{"formula": "Fe-Co-Cu compound Fe2CoCu", "sg": "P2/m", "case": "+2.4% biaxial strain in the (001) plane", "xc": "LAK", "density of states within about 0.2 eV of the Fermi energy [states/eV per atom]": 0.638, "⟨vF⟩ [10⁵ m/s]": 3.799, "spin polarization near EF [%]": -62.52, "maximum local spin moment [μB]": 3.012}
{"formula": "Lu-Ni-Sn compound LuNi4Sn", "sg": "F-43m", "case": "+1% biaxial strain in the (001) plane", "xc": "LAK", "density of states within about 0.2 eV of the Fermi energy [states/eV per atom]": 0.763}